DFT results

| Crystal | Symmetry | System | Theory | Remark | ΔE_sub [eV] |
|---|---|---|---|---|---|
| KYIn2Cl6 | #146 | zirconium on the yttrium site (ZrY), substitution level 1/4 | MS1 | doubtful: it includes the strain energy of another functional's geometry | 3.0 |
| Zn8SeTe7 | #25 | aluminum on the zinc site (AlZn) (site 5 of 6), substitution level 1/16 | PET-OMat-S (machine-learned potential) | - | 0.5 |
| Zn4SnGeO8 | #119 | bismuth on the zinc site (BiZn), substitution level 1/8 | PBEsol | doubtful | 2.4 |
| MgY2Te4 | #141 | bismuth on the tellurium site (BiTe), substitution level 1/16 | HSE06 | doubtful: it includes the strain energy of another functional's geometry | 2.7 |
| Bi2Sb2S3Te3 | - | Cd substituting for Bi in a sheet, 1 in 4 | r2SCAN+rVV10 | doubtful: it includes the strain energy of another functional's geometry | 0.0 |
| La2GeI2 | #166 | phosphorus on the germanium site (PGe), substitution level 1/7 | vdW-DF | doubtful: it includes the strain energy of another functional's geometry | -1.6 |
| Hf4Co7Ge6 | #229 | indium on the hafnium site (InHf), substitution level 1/8 | HSE06 | - | 2.4 |
| theta-MnN | I4/mmm | V substituting for Mn, 1 in 16 | HSE06 | - | -1.8 |